Calculated properties

| formula | system | theory | remark | result |
|---|---|---|---|---|
| H elimination from adsorbed cyclo[CH₂CH₂CH₂CH₂CH₂CH] to cyclo[CH₂CH₂CH₂CH₂CHCH]* and H* on the tetragonal MoSi₂(110) surface terminated by both Mo and Si | - | RPBE//rev-vdW-DF2 | the barrier may be too low, as DFT didn't follow the whole path | activation barrier from the adsorbed reactant 0.78 eV |
| reaction Ru(dmbd)(CO)3* → Ru(CO)3* + dmbd* on Ru(0001) precovered with 10.1 H per nm² | 1.59 nm² cell, dmbd: 2,3-dimethylbutadiene | optB88-vdW//rev-vdW-DF2 | the same calculation in rev-vdW-DF2 missed its lab check on clean surfaces' barriers; a ligand is bound by another atom than usual; the search may have missed a lower arrangement of the layer; a lower path may have been missed; only an estimate, as no saddle converged | activation barrier from the adsorbed reactant 0.79 eV |
| the reaction SiHCl3* → SiCl3* + H* on Ni/Si-terminated NiSi(111) precovered with 0.6 iPr-dad per nm² | 1.54 nm² cell, iPr-dad: 1,4-diisopropyl-1,4-diazabutadiene | optB88-vdW//rev-vdW-DF2 | the same calculation in rev-vdW-DF2 missed its lab check on clean surfaces' barriers | activation barrier from the adsorbed reactant 0.32 eV; energy of the transition state relative to the gas-phase reactant -0.32 eV |
| reaction Ir(Me-amd)(CO)* → Ir(Me-amd)* + CO* on Si-terminated IrSi(011) (axes b < a < c) precovered with 15.3 Si per nm² | 1.57 nm² cell, Me-amd: N,N'-dimethylacetamidinate | rev-vdW-DF2 | this method missed its lab check on clean surfaces' barriers; the surface itself rearranges; the layer is metastable | activation barrier from the adsorbed reactant 0.95 eV; energy of the transition state less that on the clean surface, both relative to the gas -0.81 eV |
| CH₃OH* → CH₂OH* + H* on Mo(110) precovered with 1.8 CH₂CHCHCH₂/nm² | cell cross-section 1.12 nm^2 | optB88-vdW//rev-vdW-DF2 | the same calculation in rev-vdW-DF2 missed its lab check on clean surfaces' barriers; the layer has a lower arrangement that the search missed | activation barrier from the adsorbed reactant 0.85 eV; reverse activation barrier from the separately adsorbed products 1.46 eV; energy of the transition state less that on the clean surface, both relative to the gas 0.18 eV |
| reaction Rh(acac)(cod)* → Rh(cyclo[CH2CH2CHCHCH2CHCHCH])(acac)* + H* on Rh(111) precovered with 7.6 O per nm² | 1.57 nm² cell, acac: acetylacetonate, cod: 1,5-cyclooctadiene | RPBE//rev-vdW-DF2 | the layer rearranges into a higher form than its reference, and a lower one may exist; the layer has a lower arrangement that the search missed; the search may have missed a lower arrangement of the layer; the reactant is unbound in this method, so this means little | activation barrier from the adsorbed reactant 2.42 eV |
| the reaction (Cp)* → cyclo[CCHCHCHCH]* + H* on Ir(111) precovered with 3.9 N per nm² | 1.03 nm² cell | optB88-vdW//rev-vdW-DF2 | the same calculation in rev-vdW-DF2 missed its lab check on clean surfaces' barriers | activation barrier from the adsorbed reactant 1.19 eV; reverse activation barrier from the separately adsorbed products 0.58 eV; energy of the transition state less that on the clean surface, both relative to the gas 0.39 eV |
| SiHCl₃* dissociation to SiHCl₂* and Cl* on CH₃-precovered (8.8 nm⁻²), Si-terminated C54-TiSi₂(111) | cell cross-section 1.36 nm^2 | rev-vdW-DF2 | this method missed its lab check on clean surfaces' barriers; the surface itself rearranges; the layer rearranges into a higher form than its reference, and a lower one may exist; may include a further rebuilding of the surface; a lower path may have been missed | activation barrier from the adsorbed reactant 2.15 eV; energy of the transition state relative to the gas-phase reactant 1.78 eV |
| Cl loss from SiHCl₃* to give SiHCl₂* and Cl* on the Si-terminated (110) facet of Mo₃Si already carrying 8.9 Si adatoms per nm² | cell cross-section 1.35 nm^2 | optB88-vdW//rev-vdW-DF2 | the same calculation in rev-vdW-DF2 missed its lab check on clean surfaces' barriers | activation barrier from the adsorbed reactant 0.75 eV; reverse activation barrier from the separately adsorbed products 1.53 eV; energy of the transition state relative to the gas-phase reactant 0.15 eV |
| cleavage of one I atom from adsorbed SiClI₂ to form SiClI* and I* on the Sc/Si termination of ScSi(010) (axes chosen so that c < a < b) | - | RPBE//rev-vdW-DF2 | further bonds break past the saddle | activation barrier from the adsorbed reactant 0.06 eV |
| the reaction CH3CCH* → CH3CC* + H* on Al-terminated D023-ZrAl3(110) | - | RPBE//rev-vdW-DF2 | - | activation barrier from the adsorbed reactant 1.73 eV; energy of the transition state relative to the gas-phase reactant 0.24 eV |
| the reaction Si3H8* → SiH3SiHSiH3* + H* on Si-terminated PtSi(011) (axes b < a < c) precovered with 6.3 Cl per nm² | 1.58 nm² cell | r2SCAN+rVV10//rev-vdW-DF2 | the same calculation in rev-vdW-DF2 missed its lab check on clean surfaces' barriers; the surface itself rearranges | activation barrier from the adsorbed reactant 0.76 eV; reverse activation barrier from the separately adsorbed products 0.66 eV; energy of the transition state relative to the gas-phase reactant 0.40 eV |
| the reaction Hf(CH3O)(MeCp)2(CH3)(NH3)* → Hf(CH3O)(MeCp)2(NH3)* + CH3* on Hf/N-terminated HfN(100) | - | RPBE//rev-vdW-DF2 | - | activation barrier from the adsorbed reactant 1.36 eV |
| AlH(CH₃)₂Cl(a) → Al(CH₃)₂Cl(a) + H(a) on the Al-terminated (100) face of NiAl | - | rev-vdW-DF2 | this method missed its lab check; a bond is so stretched that an adsorbate may be little more than its pieces | activation barrier from the adsorbed reactant 0.72 eV |
| Si₂H₆* → 2 SiH₃* step on the Si-terminated NiSi₂(111) surface at a precoverage of 1.7 PF₃ per nm² | cell cross-section 1.15 nm^2 | optB88-vdW//rev-vdW-DF2 | the same calculation in rev-vdW-DF2 missed its lab check on clean surfaces' barriers; only an estimate, as no saddle converged | activation barrier from the adsorbed reactant 0.87 eV; energy of the transition state relative to the gas-phase reactant 0.33 eV; energy of the transition state less that on the clean surface, both relative to the gas -0.15 eV |
| the reaction SiH3CH3* → CH3* + SiH3* on Si-terminated NbSi2(10-12) precovered with 9.1 Cl per nm² | 1.53 nm² cell | optB88-vdW//rev-vdW-DF2 | the same calculation in rev-vdW-DF2 missed its lab check on clean surfaces' barriers; the surface itself rearranges; an adsorbed state may be short-lived; the layer has a lower arrangement that the search missed; the layer rearranges into a lower form than its reference; the search may have missed a lower arrangement of the layer; may include a further rebuilding of the surface; only an estimate, as no saddle converged | activation barrier from the adsorbed reactant 1.69 eV |
| reaction Co(iPr-dad)2* → Co(iPr-dad)* + iPr-dad* on Si-terminated CoSi2(111) precovered with 6.1 H per nm² | 1.49 nm² cell, iPr-dad: 1,4-diisopropyl-1,4-diazabutadiene | r2SCAN+rVV10//rev-vdW-DF2 | the same calculation in rev-vdW-DF2 missed its lab check on clean surfaces' barriers; a structure isn't fully relaxed | activation barrier from the adsorbed reactant 1.32 eV; energy of the transition state less that on the clean surface, both relative to the gas 0.99 eV |
| the reaction CH2C(C)CH2* → CH2CC* + CH2* on Al-terminated Ni2Al3(10-11) | - | optB88-vdW//rev-vdW-DF2 | the same calculation in rev-vdW-DF2 missed its lab check | activation barrier from the adsorbed reactant 1.52 eV |
| Ti(CH₃)Cl₃* → TiCl₃* + CH₃* on Al-terminated Al₃Ti(110) with 3.6 CH₃CH(CH₂)CH₃ nm⁻² preadsorbed | cell cross-section 1.4 nm^2 | RPBE//rev-vdW-DF2 | the barrier may be too high, as the path starts above the reactants' lowest state; the layer rearranges into a higher form than its reference, and a lower one may exist; a lower path may have been missed; DFT didn't follow the whole path; the reactant is unbound in this method, so this means little | activation barrier from the adsorbed reactant 2.47 eV |
| the reaction SiH2I* → SiH2* + I* on Si-terminated HfSi(210) (axes b < c < a) | - | RPBE//rev-vdW-DF2 | - | activation barrier from the adsorbed reactant 0.00 eV |
| the reaction CH3NH2* → CH2NH2* + H* on Si-terminated Mo5Si3(110) | - | optB88-vdW//rev-vdW-DF2 | the same calculation in rev-vdW-DF2 missed its lab check | activation barrier from the adsorbed reactant 1.00 eV; energy of the transition state relative to the gas-phase reactant -0.11 eV |
| the reaction cyclo[CH2CH2CHCHCH2CHCHCH]* → cyclo[CH2CHCHCH2CHCHCHCH]* + H* on Al/Cu-terminated θ-CuAl2(101) | - | optB88-vdW//rev-vdW-DF2 | the same calculation in rev-vdW-DF2 missed its lab check | activation barrier from the adsorbed reactant 1.13 eV |
| W(C₆H₆)₂* → W(C₆H₆)* + C₆H₆* on W(110) | - | optB88-vdW//rev-vdW-DF2 | the same calculation in rev-vdW-DF2 missed its lab check; the path may rise further; only an estimate, as no saddle converged | activation barrier from the adsorbed reactant 0.89 eV; energy of the transition state relative to the gas-phase reactant -0.80 eV |
| elementary step Al(CH₃)₂Cl* → Al(CH₃)Cl* + CH₃* on CoAl(110) (Al/Co termination) precovered with 3.3 CH₂CHCH₂ per nm² | cell cross-section 0.91 nm^2 | rev-vdW-DF2 | this method missed its lab check on clean surfaces' barriers; the barrier may be too high, as the path starts above the reactants' lowest state; the saddle has no imaginary mode on a rigid slab | activation barrier from the adsorbed reactant 0.64 eV; energy of the transition state relative to the gas-phase reactant -0.83 eV; energy of the transition state less that on the clean surface, both relative to the gas 0.51 eV |
| the reaction WOCl4* → WCl4* + O* on Si-terminated tetragonal WSi2(112) precovered with 7.2 H per nm² | 1.24 nm² cell | rev-vdW-DF2 | this method missed its lab check on clean surfaces' barriers; the layer rearranges into a higher form than its reference, and a lower one may exist; DFT didn't follow the whole path | activation barrier from the adsorbed reactant 1.49 eV |
| the reaction CH3CHOH* → CH3COH* + H* on Pt(111) | - | RPBE//rev-vdW-DF2 | - | activation barrier from the adsorbed reactant 0.55 eV |
| I elimination from adsorbed SiI₂OCH₃ to adsorbed SiIOCH₃ on Si-terminated ZrSi₂(021) (lattice axes c < a < b) | - | r2SCAN+rVV10//rev-vdW-DF2 | the same calculation in rev-vdW-DF2 missed its lab check | activation barrier from the adsorbed reactant 0.21 eV |
| SiH₃CH₃* → SiH₂CH₃* + H*, Co/Si-terminated CoSi(100), 0.6 iPr-dad nm⁻² precoverage | 1.56 nm² cell, iPr-dad: 1,4-diisopropyl-1,4-diazabutadiene | optB88-vdW//rev-vdW-DF2 | the same calculation in rev-vdW-DF2 missed its lab check on clean surfaces' barriers; an adsorbed state may be short-lived; it may split as it lands | activation barrier from the adsorbed reactant 0.26 eV |
| elementary step Al(CH₃)₂ClF* → Al(CH₃)₂Cl* + F* at the Al/Ru-terminated (110) surface of RuAl | - | r2SCAN+rVV10//rev-vdW-DF2 | the same calculation in rev-vdW-DF2 missed its lab check; an adsorbate has partly split; only an estimate, as no saddle converged; the slab's lower magnetic state isn't used | activation barrier from the adsorbed reactant 0.91 eV |